According to HSE06, Cu on In's site with added H near the interface of amorphous HfO2 on amorphous In2O3 (3.2 Å into the amorphous In2O3 from interface 1) (remark: one site in one model; includes a wider rearrangement of the stack; its depth differs with its charge; not checked against measurements) has an Eb(H) referenced to H interstitial 4.9 Å inside a-In₂O₃, bound > 0, EF = midgap of a-In₂O₃ of -0.05 eV and an Eb (positive if bound) vs. interstitial H 4.9 Å into amorphous In₂O₃, EF at the conduction band minimum of amorphous In₂O₃ of 0.38 eV.